At the MACE-MPA-0 (machine-learned potential) level, zirconium(IV) nitride (I-43d) shows a mean atomic volume of 16 Å³/atom.

At the DFT-PBE level, GeSc2Se2Te2 (Imm2) shows a mean atomic volume of 27 Å³/atom.